First-principles data

With r2SCAN+rVV10, we obtain for the reaction Si-C + HBr → Si-Br + H-C of one molecule with one Si-C bond in carbon-bridged OSG (SiCOH) with bridging CH2:O = 1:3 (model Si32C16O48H32) (at one 1.85 Å bond picked as typical, with the attacked Si bonded to 2 O and 2 C, and the leaving C to 2 H and 2 Si at angles of 109°, 109° and 110° to the bond, before the molecule comes) (remark: the glass is a bond-switching model) a Bader charge on Si at the site of attack of 3.03 e and a Bader charge on the leaving C atom of -1.49 e.

With r2SCAN+rVV10, we obtain for the reaction Si-CH3 + H2S → Si-SH + CH4 of one molecule with one Si-CH3 bond in amorphous hydrogenated silicon carbide (a-SiC:H) containing 42 at.% hydrogen (Si40C44H60 model) (at one 1.87 Å bond picked for a low transition state, with the attacked Si bonded to 1 H and 3 C, and the leaving C to 3 H and 1 Si at angles of 107°, 112° and 114° to the bond, at the transition state) (remark: the glass is a bond-switching model) a Bader charge on Si at the site of attack of 2.58 e, a Bader charge on the leaving C atom of -0.22 e, a QTAIM charge of the molecule's S atom of -0.54 e and a q_Bader(transferred H) of 0.02 e.

With r2SCAN+rVV10, we obtain for the reaction Si-O + NH3 → Si-NH2 + H-O of one molecule with one Si-O bond in vitreous Hf2Si2O5N2 (at one 1.59 Å bond picked for a low transition state, with the attacked Si bonded to 3 O and 1 N, and the leaving O to 1 Si and 1 Hf at an angle of 132° to the bond, before the molecule comes) (remark: a learned potential made the glass) a Bader charge on Si at the site of attack of 3.21 e and a Bader charge on the leaving O atom of -1.50 e.

Calculations on the reaction Si-N + HBr → Si-Br + H-N of one molecule with one Si-N bond in silicon-rich hydrogenated amorphous silicon nitride (SiN:H) with 13% H (modelled as Si52N56H16) (at one 1.75 Å bond picked as typical, with the attacked Si bonded to 1 H and 3 N, and the leaving N to 3 Si at angles of 108° and 133° to the bond, in the product) with r2SCAN+rVV10 (remark: the glass is a bond-switching model) yield a Bader charge on Si at the site of attack of 2.90 e, a Bader charge on the leaving N atom of -1.97 e, a QTAIM charge of the molecule's Br atom of -0.70 e and a q_Bader(transferred H) of 0.43 e.

With r2SCAN+rVV10, we obtain for the reaction Si-O + NH3 → Si-NH2 + H-O of one molecule with one Si-O bond in vitreous ZrSiO4 (at one 1.68 Å bond picked as typical, with the attacked Si bonded to 4 O, and the leaving O to 2 Si and 1 Zr at angles of 87° and 123° to the bond, with the molecule beside it, before it reacts) (remark: a learned potential made the glass; other bonds change too) a Bader charge on Si at the site of attack of 3.23 e, a Bader charge on the leaving O atom of -1.64 e, a QTAIM charge of the molecule's N atom of -1.29 e and a q_Bader(transferred H) of 0.47 e.

Calculations on the reaction Si-C + HBr → Si-Br + H-C of one molecule with one Si-C bond in amorphous SiOCN with 11% H (modelled as Si40O40N18C10H14) (at one 1.86 Å bond picked as typical, with the attacked Si bonded to 2 O, 1 N and 1 C, and the leaving C to 2 H and 2 Si at angles of 109°, 110° and 112° to the bond, at the transition state) with r2SCAN+rVV10 (remark: the glass is a bond-switching model; the highest of 2 saddles; a higher saddle may lie on the way) yield a Bader charge on Si at the site of attack of 3.14 e, a Bader charge on the leaving C atom of -1.34 e, a QTAIM charge of the molecule's Br atom of -0.60 e and a q_Bader(transferred H) of 0.27 e.

With r2SCAN+rVV10, we obtain for the reaction Si-O + H2S → Si-SH + H-O of one molecule with one Si-O bond in phosphorus-doped oxide (PSG) with 1 P per 8 Si (Si32P4O74 cell) (at one 1.63 Å bond picked for a low product, with the attacked Si bonded to 4 O, and the leaving O to 2 Si at an angle of 137° to the bond, in the product) (remark: the glass is a bond-switching model) a Bader charge on Si at the site of attack of 3.14 e, a Bader charge on the leaving O atom of -1.47 e, a QTAIM charge of the molecule's S atom of -0.69 e and a q_Bader(transferred H) of 0.66 e.

With r2SCAN+rVV10, we obtain for the reaction Si-O + HF → Si-F + H-O of one molecule with one Si-O bond in vitreous Na2Si2O5 (at one 1.57 Å bond picked for a low transition state, with the attacked Si bonded to 4 O, and the leaving O to 1 Si and 3 Na at angles of 94°, 99° and 127° to the bond, before the molecule comes) (remark: a learned potential made the glass) a Bader charge on Si at the site of attack of 3.22 e and a Bader charge on the leaving O atom of -1.61 e.